Relaxed structures from a DFT study of interstitial H near the interface of HfO2/SiO2 on Si(001)

They can include metastable forms and reference structures, such as a clean host or a free molecule. Learned potentials proposed many of the starting structures, and made any amorphous part.

A periodic cell (H9Hf66O260Si244, charge -1), relaxed in HSE06:
579
Lattice="10.8885 10.8885 0 -10.8885 10.8885 0 1.0762 -0.3654 37.9438" pbc="T T T"
O -2.539 8.091 0.232
O -8.003 13.594 0.161
O 2.893 13.592 0.2
O -2.477 19.065 0.24
Si 2.018 7.037 0.331
Si -1.406 9.255 0.271
Si -6.843 14.737 0.272
Si 4.08 14.705 0.301
Si -1.313 20.2 0.312
Si 1.612 1.723 0.411
Si -6.735 9.397 0.446
Si 4.144 9.358 0.411
Si 2.089 17.914 0.38
Si -3.666 6.957 0.496
Si 1.666 12.555 0.463
Si -3.564 17.88 0.466
Si -1.672 3.571 0.62
Si -3.347 12.683 0.602
Si 7.561 12.67 0.581
Si -1.643 14.425 0.663
Si 0.276 8.137 1.537
Si -8.027 10.946 1.624
Si 0.319 19.011 1.56
Si 3.044 5.459 1.697
Si 5.697 8.166 1.707
Si -2.38 10.89 1.727
Si 2.895 10.9 1.653
Si 8.538 10.911 1.746
Si 5.722 13.641 1.67
Si -5.188 13.682 1.656
Si 3.085 16.321 1.736
Si -2.552 5.374 1.803
Si -5.217 8.183 1.762
Si -2.507 16.273 1.798
Si 0.135 2.76 1.862
Si 0.162 13.602 1.886
Si -1.07 6.785 2.99
Si -9.305 9.521 3.007
Si 1.563 9.506 3.004
Si 7.077 9.551 3.035
Si 4.326 12.241 2.995
Si -6.583 12.272 2.976
Si -1.04 17.671 3.006
Si 1.595 4.156 3.065
Si -6.504 6.787 3.14
Si 4.385 6.788 3.095
Si -3.822 9.559 3.06
Si -3.921 15.004 3.145
Si 1.61 15.022 3.079
Si -1.061 1.299 3.215
Si -3.926 4.092 3.165
Si -1.071 12.152 3.209
Si 0.244 5.481 4.436
Si -7.932 8.179 4.396
Si -2.447 8.151 4.373
Si 2.957 8.169 4.376
Si -5.229 10.912 4.382
Si 5.68 10.89 4.389
Si -7.928 13.625 4.376
Si -2.506 13.59 4.428
Si 2.975 13.605 4.385
Si 0.261 16.357 4.446
Si -2.44 19.04 4.364
Si -2.502 2.704 4.451
Si -5.205 5.451 4.543
Si -10.589 10.823 4.496
Si 0.294 10.809 4.503
Si -5.212 16.351 4.522
Si -1.12 4.088 5.777
Si 4.287 4.077 5.794
Si -3.794 6.823 5.806
Si 1.606 6.831 5.772
Si -6.565 9.537 5.764
Si -1.118 9.478 5.8
Si 4.321 9.526 5.756
Si -3.875 12.247 5.773
Si 1.641 12.242 5.786
Si 7.021 12.236 5.782
Si -9.246 12.252 5.785
Si -1.122 14.966 5.769
Si 4.29 14.955 5.806
Si -3.797 17.715 5.793
Si 1.607 17.721 5.782
Si -1.116 20.376 5.791
Si 0.247 2.717 7.129
Si 2.942 5.46 7.13
Si -5.192 8.181 7.135
Si 5.695 8.177 7.133
Si -2.495 10.876 7.106
Si 8.4 10.873 7.113
Si -5.221 13.61 7.132
Si 0.245 13.601 7.126
Si 5.672 13.601 7.139
Si 2.946 16.347 7.135
Si -2.462 5.439 7.168
Si 0.243 8.141 7.163
Si -7.904 10.898 7.158
Si 2.986 10.889 7.156
Si -2.466 16.325 7.155
Si 0.239 19.035 7.16
Si -1.14 1.352 8.472
Si -3.858 4.07 8.494
Si 1.592 4.104 8.485
Si -6.562 6.8 8.486
Si -1.111 6.796 8.536
Si 4.325 6.799 8.484
Si -9.288 9.52 8.491
Si -3.829 9.539 8.497
Si 1.602 9.517 8.493
Si 7.057 9.536 8.495
Si -1.143 12.238 8.468
Si -6.544 12.261 8.518
Si 4.343 12.254 8.519
Si -3.861 14.962 8.489
Si 1.59 14.991 8.483
Si -1.117 17.685 8.528
Si -2.512 2.696 9.85
Si 2.98 2.774 9.833
Si -7.909 8.172 9.85
Si 0.196 10.856 9.821
Si 11.086 10.858 9.823
Si -2.514 13.585 9.845
Si 2.98 13.661 9.83
Si -5.212 5.435 9.856
Si 0.239 5.428 9.882
Si 5.675 5.434 9.855
Si -2.492 8.168 9.873
Si 2.98 8.169 9.852
Si 8.393 8.166 9.87
Si -5.166 10.904 9.861
Si 5.722 10.901 9.864
Si 0.236 16.319 9.875
Si 1.587 1.37 11.067
Si 1.587 12.257 11.064
Si -1.179 4.074 11.19
Si -3.875 6.807 11.212
Si 1.611 6.81 11.211
Si 7.011 6.808 11.21
Si -6.508 9.528 11.187
Si 4.38 9.525 11.19
Si -1.179 14.964 11.184
Si 1.609 17.699 11.205
Si 4.34 4.096 11.265
Si -1.156 9.528 11.258
Si 9.731 9.528 11.255
Si -3.837 12.238 11.278
Si 7.051 12.237 11.28
Si 4.34 14.984 11.263
Si 0.195 2.642 12.425
Si -7.896 10.965 12.395
Si 2.991 10.963 12.393
Si 0.195 13.532 12.419
Si -2.529 5.452 12.566
Si 2.987 5.507 12.6
Si -5.185 8.174 12.62
Si 0.243 8.16 12.57
Si 5.702 8.171 12.623
Si -5.189 13.608 12.65
Si -2.528 16.342 12.56
Si 2.987 16.396 12.594
Si 0.243 19.05 12.566
Si -2.536 10.84 12.687
Si 8.353 10.838 12.688
Si 5.699 13.608 12.651
Si 1.548 4.035 13.697
Si -9.2 9.595 13.731
Si 1.689 9.595 13.732
Si 1.549 14.924 13.691
Si -1.139 6.806 13.921
Si -6.59 12.197 13.923
Si -1.084 12.204 13.913
Si 4.298 12.195 13.921
Si 9.803 12.202 13.916
Si -1.139 17.696 13.916
Si -6.619 6.921 14.033
Si 4.27 6.918 14.04
Si -3.857 15.006 14.01
Si 7.029 15.004 14.018
Si -3.866 9.471 14.138
Si 7.023 9.47 14.139
Si 0.577 0.174 15.147
Si 2.635 2.511 15.058
Si 0.06 5.167 15.057
Si 0.578 11.063 15.146
Si 2.635 13.4 15.053
Si 0.063 16.059 15.052
Si -2.151 2.954 15.18
Si -7.593 8.773 15.211
Si 3.296 8.773 15.212
Si -5.771 10.394 15.221
Si 5.118 10.395 15.221
Si -2.148 13.849 15.171
Si -5.023 5.765 15.301
Si 5.869 5.76 15.301
Si 8.257 7.836 15.45
Si -2.632 7.837 15.453
O 1.58 1.381 15.584
O 1.58 12.273 15.582
O -1.031 14.962 15.646
O -1.033 4.069 15.651
O -3.811 6.757 15.753
O 7.08 6.754 15.753
H 0.845 5.789 16.145
H 0.848 16.681 16.139
O 3.041 3.326 16.401
O 3.043 14.216 16.395
O 0.333 10.244 16.545
O -2.711 13.083 16.497
O 8.182 13.072 16.509
O 0.331 21.129 16.544
H -5.487 10.818 16.622
H 5.402 10.821 16.62
O 5.128 5.397 16.703
O 2.513 8.661 16.68
O 5.114 16.304 16.702
O 2.513 19.547 16.678
O -1.964 8.103 16.935
O -1.961 18.989 16.93
Si 1.303 9.367 17.526
Si 1.302 20.253 17.525
Si 2.578 3.391 17.949
Si 2.579 14.277 17.943
O -4.421 14.428 17.881
O 6.473 14.451 17.852
O -0.849 5.93 17.978
Si -3.03 13.61 17.994
Si 7.852 13.617 17.998
O -0.846 16.815 17.975
O 1.061 3.998 18.075
Si 5.313 4.645 18.112
O 1.063 14.884 18.071
Si 5.308 15.541 18.104
Si -1.09 7.518 18.184
O 0.351 8.251 18.203
Si -1.09 18.403 18.181
O 0.351 19.138 18.204
O -1.676 3.494 18.474
O -1.673 14.381 18.471
O 3.822 4.215 18.613
Si -0.397 4.51 18.64
O -8.237 12.8 18.565
O 2.657 12.797 18.557
O 3.822 15.101 18.608
Si -0.394 15.397 18.638
O -8.919 10.272 18.682
O 1.969 10.273 18.685
O -3.427 12.393 18.95
O 7.425 12.426 18.976
O -4.956 5.568 19.281
O 5.944 5.568 19.279
Si -8.837 11.659 19.522
Si 2.055 11.662 19.52
O -1.866 7.771 19.61
O -1.873 18.65 19.604
O 0.544 1.266 19.883
O 0.547 12.163 19.876
O -4.24 10.09 19.963
O 6.633 10.1 19.972
O -0.196 4.75 20.21
Si -3.369 11.445 20.244
O -0.19 15.637 20.208
Si 7.504 11.454 20.254
O -1.776 11.162 20.444
O 9.1 11.164 20.419
Si -4.536 5.201 20.804
Si -4.522 16.094 20.803
O -7.974 11.496 20.866
O 2.917 11.502 20.866
Si -0.528 1.042 21.045
O -3.098 4.546 21.082
Si -0.512 11.938 21.05
O -3.086 15.433 21.086
Si -1.713 8.006 21.212
Si -1.706 18.891 21.204
Hf -4.922 8.819 21.292
Hf 5.972 8.822 21.306
O -5.64 15.08 21.428
O 5.244 15.069 21.433
O -4.546 6.678 21.49
O 6.361 6.682 21.489
O -0.563 8.971 21.616
O -3.838 12.113 21.626
O -0.54 19.846 21.584
O 3.214 5.79 21.655
O 7.057 12.103 21.652
O 3.222 16.67 21.666
Hf -1.206 4.479 21.822
O 4.12 8.253 21.812
Hf -1.192 15.374 21.827
O -0.885 2.429 21.879
O -6.767 8.251 21.866
O -0.871 13.324 21.886
O -1.604 6.591 22.049
O -3.064 8.575 22.019
O 7.842 8.578 22.022
O -1.595 17.48 22.05
O 1.53 7.741 22.136
O 1.529 18.609 22.147
O 2.829 3.178 22.167
Si 3.857 4.405 22.186
O 2.824 14.058 22.173
Si 3.855 15.281 22.198
Si 2.993 7.229 22.346
O 0.149 11.196 22.328
O 10.993 11.176 22.33
Si 2.99 18.099 22.368
O -5.505 10.284 22.565
O 5.394 10.277 22.594
Hf -7.777 11.949 22.785
Hf 3.113 11.954 22.785
O 0.355 4.834 23.132
Hf 0.675 9.264 23.126
Hf 0.667 20.139 23.124
O 0.366 15.713 23.154
Hf -3.34 6.658 23.315
O -8.33 9.978 23.268
O 2.577 9.982 23.278
Hf -3.328 17.553 23.317
Hf -4.335 11.762 23.518
Hf 6.555 11.757 23.546
O 4.868 12.848 23.577
O -6.017 12.857 23.564
O 1.542 1.845 23.69
O 1.563 12.736 23.733
O 3.81 4.644 23.835
O -4.448 5.036 23.819
O -4.442 15.932 23.81
Hf -0.487 1.559 23.944
O -2.065 4.891 23.932
O 3.811 15.516 23.85
O -2.058 15.78 23.936
O 3.332 7.261 24.019
O -5.036 7.637 24.031
O 5.857 7.647 24.019
Hf -0.474 12.465 23.952
O -2.508 12.902 23.989
O 8.376 12.901 24
O 3.324 18.124 24.038
Hf -6.477 9.221 24.116
Hf 4.414 9.231 24.144
Hf 1.812 3.857 24.155
Hf 1.818 14.743 24.195
O 0.541 7.856 24.648
Hf -0.496 6.059 24.721
O -0.278 10.644 24.72
O 10.604 10.627 24.727
Hf -0.492 16.937 24.743
O 0.547 18.73 24.654
O -2.19 7.47 24.763
O -2.181 18.349 24.778
O -4.705 10.184 24.881
O 6.183 10.182 24.925
Hf 5.016 5.953 24.974
O -7.211 11.247 25.034
Hf -3.42 14.525 25.005
Hf 7.469 14.524 25.02
Hf 5.015 16.835 24.988
O 3.679 11.249 25.065
O 0.081 3.089 25.236
O 0.089 13.983 25.268
O 1.345 5.511 25.435
O -4.338 12.592 25.517
O 6.549 12.597 25.532
O 1.35 16.395 25.466
Hf -6.38 13.104 25.698
Hf 4.511 13.101 25.717
O 2.684 3.018 25.844
O 2.69 13.925 25.908
O -5.337 14.924 25.909
O 5.556 14.925 25.923
Hf 2.121 7.347 26.003
O -7.213 8.802 26.012
O 3.682 8.802 26.034
Hf 2.129 18.226 26.015
O -4.217 6.295 26.317
O 6.668 6.292 26.311
O 3.715 6.055 26.478
O -2.317 9.81 26.493
O 8.575 9.793 26.519
O 3.732 16.946 26.509
O -1.139 6.024 26.592
O -1.129 16.903 26.617
Hf -4.097 10.682 26.743
O 1.419 0.788 26.822
Hf -2.618 7.621 26.765
Hf 8.268 7.603 26.781
Hf -0.397 10.463 26.784
Hf 10.492 10.451 26.786
Hf 6.783 10.652 26.795
O 1.423 11.698 26.846
O -2.928 3.787 26.913
O 1.25 9.158 26.854
Hf -7.907 10.492 26.897
Hf 2.975 10.497 26.919
O -2.934 14.669 26.896
O 1.24 20.022 26.864
O -0.994 12.382 27.041
O 9.893 12.368 27.037
Hf 0.9 2.725 27.139
Hf 0.903 13.629 27.19
O -6.234 11.795 27.32
O 4.669 11.805 27.347
O -4.409 8.856 27.543
O 6.523 8.811 27.59
Hf -4.4 4.955 27.896
Hf -4.418 15.818 27.884
O 1.896 6.927 28.041
O -0.951 7.98 27.981
O -0.952 18.833 28.03
O 1.919 17.81 28.072
O -0.522 3.945 28.187
O -3.678 12.062 28.177
O 7.245 12.063 28.175
O -0.549 14.836 28.24
O 2.236 3.76 28.253
O 2.212 14.703 28.341
Hf -2.06 13.406 28.389
Hf 8.858 13.42 28.39
O -6.013 14.576 28.439
Hf 3.328 5.475 28.459
O -2.9 6.228 28.54
O 4.889 14.597 28.452
Hf 3.358 16.377 28.502
O -2.912 17.097 28.545
Hf -0.969 5.888 28.736
O -5.688 6.428 28.841
O 5.176 6.387 28.824
O -8.153 9.738 28.848
O -0.307 10.372 28.84
Hf -0.979 16.779 28.765
O 2.711 9.768 28.875
O 10.586 10.332 28.864
Hf 0.781 8.549 28.972
Hf 0.802 19.41 28.978
Hf -5.356 12.779 29.201
Hf 5.584 12.811 29.2
O 0.859 1.872 29.318
O 0.903 12.786 29.348
Hf 5.798 8.284 29.424
Hf -5.141 8.376 29.375
O -3.622 14.412 29.403
O 7.27 14.374 29.41
O -5.533 10.522 29.632
O 5.429 10.483 29.618
O -7.23 12.411 29.864
O 3.727 12.427 29.901
O 0.1 6.98 30.084
O 0.138 17.846 30.128
Hf 2.272 3.004 30.181
Hf 2.33 13.875 30.231
O 2.698 5.116 30.28
O -1.659 12.776 30.252
O 9.227 12.764 30.272
O -3.55 8.328 30.395
O 2.916 16.011 30.389
O 7.343 8.118 30.507
Hf -7.337 10.396 30.507
Hf 3.639 10.383 30.493
Hf -0.032 11.403 30.578
Hf 10.855 11.385 30.572
O -1.411 4.649 30.729
O 4.39 8.483 30.823
O -6.506 8.513 30.858
O 0.782 9.405 30.864
O -1.402 15.55 30.89
O 0.908 20.259 30.872
O -5.087 13.381 31.22
O 5.837 13.407 31.247
Hf 7.904 14.124 31.416
Hf -3.042 14.193 31.402
O 1.887 0.843 31.599
O 0.966 3.666 31.618
O 1.893 11.808 31.614
O 1.056 14.644 31.664
Si -0.36 4.512 31.946
O 3.439 3.404 31.986
Si -3.229 8.475 31.97
O -3.817 4.931 32.106
Si 7.692 8.35 32.067
O 3.497 14.289 32.091
Si -0.311 15.417 32.068
O -1.808 7.859 32.24
Hf 0.198 7.909 32.15
O 9.827 10.937 32.239
O -3.926 15.754 32.224
Hf 0.292 18.798 32.184
O 2.205 7.34 32.255
O -1.049 11.016 32.263
O 2.419 18.134 32.279
O -1.687 18.796 32.301
Hf 2.492 5.29 32.389
O 7.404 9.904 32.403
O -3.472 10.008 32.409
O 4.341 6.013 32.469
Si -6.137 13.522 32.472
Si 4.814 13.488 32.522
Hf 2.533 16.114 32.47
O 0.24 5.846 32.583
O 3.192 9.852 32.567
O 7.786 12.563 32.632
O -3.071 12.671 32.648
O -4.447 7.622 32.747
O -7.689 9.853 32.687
O 0.37 16.755 32.658
O -6.696 12.032 32.84
O 6.543 7.496 32.929
Hf 4.013 7.868 32.875
Hf -6.779 7.988 32.92
Si 8.379 11.103 32.93
Si -2.492 11.205 32.946
O 4.239 12.006 32.858
O 4.725 16.833 32.898
Si 2.732 11.345 32.955
Si -8.187 11.368 32.982
O -1.161 3.596 33.073
Si -4.523 5.957 33.091
O -0.978 14.509 33.247
Si 6.659 5.883 33.437
O -5.536 14.177 33.828
O 0.217 8.776 33.941
O 5.44 14.165 33.869
O 0.484 19.7 33.959
O 1.903 0.787 34.316
O 1.994 11.557 34.342
O -2.847 16.691 34.289
O 2.363 5.195 34.379
O 2.5 16.157 34.44
H 5.635 5.704 34.451
O -3.72 5.888 34.511
O 8.323 10.946 34.562
O -2.561 11.072 34.575
Si -0.912 3.447 34.725
O 3.442 7.57 34.776
O 3.669 18.509 34.823
Si -0.726 14.321 34.871
O 0.605 2.882 35.091
O 0.738 13.636 35.184
O -1.281 4.912 35.29
O -1.639 7.471 35.287
O 8.803 13.395 35.275
Si 1.943 1.956 35.449
O 3.48 2.512 35.364
Si 2.433 6.444 35.387
Si -0.147 8.159 35.367
O 3.551 13.319 35.385
O -2.022 13.506 35.384
Si 5.158 13.623 35.393
Si -5.79 13.693 35.365
O -1.263 18.405 35.405
Si 0.158 19.178 35.438
Si -2.418 6.07 35.48
O 6.249 12.412 35.53
O -4.632 12.538 35.532
Si 2.047 12.695 35.498
O -0.784 15.788 35.545
Si 2.666 17.388 35.463
Si 7.861 12.109 35.574
Si -3.018 12.231 35.596
Si -1.924 16.956 35.551
O 0.947 7.025 35.705
O 1.272 18.1 35.855
O -0.091 9.223 36.629
O 5.481 14.625 36.643
O -5.479 14.705 36.617
O 0.103 20.24 36.698
O 1.863 1.268 36.919
O 2.85 5.896 36.875
O 3.063 16.748 36.911
O -2.803 16.905 36.926
O -3.03 5.995 36.987
O 1.975 11.992 36.957
H 5.847 9.59 37.148
O -2.713 11.713 37.09
O 8.206 11.661 37.08
H -0.116 3.636 37.236
H -5.004 9.6 37.183
H -0.035 14.438 37.292
O -6.745 7.903 37.929
O 4.127 7.872 37.885
